{"compound": "orthorhombic BaZnOS(010) on a cubic GaSb(100) substrate", "method": "r2SCAN+rVV10", "ideal work of separation (W_sep) [J m-2]": 0.54, "minimum interfacial distance [Å]": 2.42, "potential step due to the interface dipole [eV]": -0.85}
{"compound": "Al on BAs(110)", "method": "r2SCAN with HSE06 band edges", "remark": "this method failed a lab check: a barrier's change between two contacts on one III–V crystal; this method failed a lab check: a barrier's change between two nitrides or other such compounds on Si or Ge", "n-SBH [eV]": 1.57, "p-SBH [eV]": 0.20}
{"compound": "crystalline Ti3HfN4 on amorphous Al2O3", "method": "r2SCAN with HSE06 band edges", "remark": "a learned potential made the glass; doubtful", "p-SBH [eV]": 5.096}
{"compound": "orthorhombic LaFeO3(100)/orthorhombic BaSiN2(010) interface", "method": "r2SCAN+rVV10 with HSE06 band edges", "valence band offset of LaFeO3 with respect to BaSiN2 [eV]": -2.15, "conduction band offset of LaFeO3 with respect to BaSiN2 [eV]": -2.63}
{"compound": "Zr5Te4 on 4H-SiC(0001)", "method": "DFT-r2SCAN", "areal energy density of the interface [J m-2]": 1.77}
{"compound": "P21/m Ir4Si5(001) on P63/m Nb3Se4(11-20)", "method": "r2SCAN+rVV10", "ideal work of separation (W_sep) [J m-2]": 1.46, "minimum interfacial distance [Å]": 2.47, "contact potential difference Φ(Ir4Si5) − Φ(Nb3Se4) [eV]": -0.05}
{"compound": "AlAs0.75P0.25/In0.1875Al0.8125P on AlAs0.75P0.25(001)", "method": "HSE06 with spin–orbit coupling", "conduction band offset of In0.1875Al0.8125P with respect to AlAs0.75P0.25 [eV]": -0.136, "valence band offset of AlAs0.75P0.25 with respect to In0.1875Al0.8125P [eV]": 0.244, "computed Eg(AlAs0.75P0.25) [eV]": 1.999, "computed Eg(In0.1875Al0.8125P) [eV]": 2.107}
{"compound": "TaSi2 deposited on InAlAs2(110)", "method": "r2SCAN with HSE06 band edges", "remark": "this method failed a lab check: a barrier's change between two contacts on one III–V crystal; this method failed a lab check: a barrier's change between two nitrides or other such compounds on Si or Ge", "n-SBH [eV]": 0.44, "p-SBH [eV]": 0.92}
{"compound": "P6/mmm ThNi2(10-11) on F-43m SiC(110)", "method": "r2SCAN+rVV10 with HSE06 band edges", "remark": "this method failed a lab check: a barrier's change between two metals on one substrate", "n-SBH [eV]": 0.65, "p-SBH [eV]": 1.58}
{"compound": "P63/mmc C(0001) on R-3c AlF3(0001)", "method": "r2SCAN+rVV10 with HSE06 band edges", "remark": "this method failed a lab check: a barrier's change between two metals on one substrate", "n-SBH [eV]": 0.53, "p-SBH [eV]": 10.220}
{"compound": "F-43m GaP(110) on I-42d CuInS2(110)", "method": "r2SCAN+rVV10 with dielectric-dependent hybrid r2SCAN band edges", "valence band offset of GaP with respect to CuInS2 [eV]": -0.12}
{"compound": "a-Al2O3 with a crystalline Hf3AlN4 overlayer, with 4.5 O/nm² at the interface", "method": "DFT-r2SCAN", "remark": "a learned potential made the glass", "work function of the metal surface exposed by separating the interface [eV]": 5.394}
{"compound": "P63/mmc Ti3Al(0001) on R-3c Ga2O3(0001)", "method": "r2SCAN+rVV10", "minimum interfacial distance [Å]": 2.18, "potential step due to the interface dipole [eV]": 0.75}
{"compound": "Al substituting for Ge at the TiGe2(010)/Ge(001) interface", "system": "2D concentration of 1.24×10¹⁴ atoms per cm²", "method": "DFT-HSE06", "remark": "the contact is strongly strained; an idealized interface; the same calculation in r2SCAN failed its lab check", "interface segregation energy E_seg with respect to bulk Ge [eV]": -0.68, "dopant energy at the interface relative to that in bulk TiGe2 [eV]": -0.07, "partition energy ΔE_part (TiGe2 − Ge) [eV]": -0.61}
{"compound": "a-ZrO2 with a crystalline NbAlC2 overlayer", "method": "r2SCAN with HSE06 band edges", "remark": "a learned potential made the glass; doubtful", "p-SBH [eV]": 4.251}
{"compound": "rhombohedral YOF(01-12) covered by orthorhombic PtSi(011)", "method": "r2SCAN+rVV10 with HSE06 band edges", "remark": "this method failed a lab check: a barrier's change between two metals on one substrate", "n-SBH [eV]": 2.13, "p-SBH [eV]": 4.53}
{"compound": "4H-CdBr2(0001) [4H polytype] on a trigonal HfS2(0001) substrate", "method": "r2SCAN+rVV10", "ideal work of separation (W_sep) [J m-2]": 0.20, "minimum interfacial distance [Å]": 3.48, "potential step due to the interface dipole [eV]": -0.05}
{"compound": "Ag(001)–4H-structured SiC(10−10) interface", "method": "r2SCAN+rVV10 with HSE06 band edges", "n-SBH [eV]": 1.81, "measured": "Ag on SiC (6H): Schottky barrier for electrons = 1.1 eV (300 K, n-type, C face, I-V)"}
{"compound": "cubic Ti2C(110) on a rhombohedral RbDyS2(10-14) substrate", "method": "r2SCAN+rVV10", "remark": "this method failed a lab check: work of separation", "ideal work of separation (W_sep) [J m-2]": 1.40}
{"compound": "α-Ta(110) on a L10 MnPt(101) substrate", "method": "r2SCAN+rVV10", "ideal work of separation (W_sep) [J m-2]": 4.34, "minimum interfacial distance [Å]": 2.58, "contact potential difference Φ(Ta) − Φ(MnPt) [eV]": -0.02}
{"compound": "As(01-12) contact to single-layer MoSi2N4", "method": "r2SCAN+rVV10", "unrelaxed interfacial cleavage energy [J m-2]": 0.320, "out-of-plane spacing between the 2D layer and the electrode [Å]": 3.377, "contact work function [eV]": 4.443, "vacuum level change (sheet-covered minus bare surface) [eV]": -0.181}
{"compound": "TiSi2(001) (Fddd) on a trigonal CaMg2N2(0001) substrate", "method": "r2SCAN+rVV10", "minimum interfacial distance [Å]": 1.91, "potential step due to the interface dipole [eV]": 1.83}
{"compound": "NbSi2 deposited on AlP(001)", "method": "r2SCAN with HSE06 band edges", "remark": "this method failed a lab check: a barrier's change between two contacts on one III–V crystal; this method failed a lab check: a barrier's change between two nitrides or other such compounds on Si or Ge", "n-SBH [eV]": 0.71, "p-SBH [eV]": 1.54}
{"compound": "C-type Dy2O3(110) covered by A15 Nb3Te(110)", "method": "r2SCAN+rVV10 with HSE06 band edges", "remark": "this method failed a lab check: a barrier's change between two metals on one substrate; 4f levels left out", "n-SBH [eV]": 1.24, "p-SBH [eV]": 4.25}